crystal, symmetry, method, remark, formation energy [eV per atom]
Cs₂GeCl₅Br, No. 107, DFT-LDA, doubtful: it includes the strain energy of another functional's geometry, -1.60
In6MoO12, R-3, r2SCAN+D3(BJ), -, -1.91